First-principles data

Calculations on a neutral vacancy on the zirconium sublattice (site 1 of 3) in HfZr3Ta2N6 (space group Cm) (supercell of 36 atoms) with HSE06 yield an average DOS within approximately ±0.4 eV of the Fermi level of 0.227 states/eV per atom.
Calculations on Re substituting for Al (site 2 of 3) in WAl5 (space group P6322) (10% Re) with HSE06 yield an average DOS within approximately ±0.4 eV of the Fermi level of 0.260 states/eV per atom.